Simulation summary

Na2O2 (P-62m) | r²SCAN+rVV10 | compression modulus 60 GPa
MoTiB3 (Cmcm, No. 63), (010) slab | r²SCAN | work function Φ 4.15 eV
WPd3 (I4/mmm) | r²SCAN | enthalpy of formation 0.01 eV/atom
Na3Zn2AuO3 (P-62m) | r²SCAN+rVV10 | enthalpy of formation -0.79 eV/atom